Simulation summary

r2SCAN predicts that a Zn atom (bonded to 4 O; 3.18 Å from the defect) at interstitial H (charge -1; as H on metal; nearest metals Zn at 1.6 Å, In at 1.8 Å, Zn at 2.4 Å, Zn at 2.9 Å and Zn at 3.1 Å) in amorphous In-Zn oxide (In:Zn = 1:2) (remark: not checked against measurements; a learned potential made the glass; usually not the lowest form at this charge; without the cell's charged background, about 0.2 eV higher per unit of positive charge; with the core hole its sign may differ) has an initial-state ΔBE(Zn 1s) vs. the Zn mean in the defect-free film of 0.33 eV and an initial-state ΔBE(Zn 1s) vs. the same atom without the defect of -0.01 eV.
HSE06 gives Mg on La's site in cubic La2O3 (space group Ia-3) (on the 8a site with 6 O neighbours at a mean 2.45 Å) a nearest-neighbor Mg-O distance (charge state +2) of 1.99 Å, an off-center displacement of Mg (charge state +2) of 0.73 Å, a nearest-neighbor Mg-O distance (charge state +1) of 2.07 Å, an off-center displacement of Mg (charge state +1) of 0.54 Å, a nearest-neighbor Mg-O distance (charge state -1) of 2.12 Å and an off-center displacement of Mg (charge state -1) of 0.34 Å.
PBE0-D3(BJ) on r2SCAN+rVV10 geometries gives one H2O molecule in amorphous TiSi2O6 network (at the minimum-energy site of one simulation cell, centre 2.09 Å from the closest atom of the guest-free glass, closest contact H···O = 1.61 Å) (remark: not checked against measurements; a learned potential made the glass; bonds of the glass change) an E_sol (vs. free gas, < 0 if bound) of -1.48 eV.
optB88-vdW//rev-vdW-DF2 predicts that Al(CH3) adsorbed on Rh(100) (surface cell area 1.16 nm²) (remark: not checked against measurements; the surface itself rearranges; a forced packing, past saturation) has an adlayer formation energy per adsorbate at 13.8/nm², with bulk Al, gaseous CH4 and gaseous H2 as reference states of -0.31 eV.